crystal, theory, computed bandgap [eV]
vacancy-ordered double perovskite rubidium hexabromoplatinate, DFT-HSE06, 2.1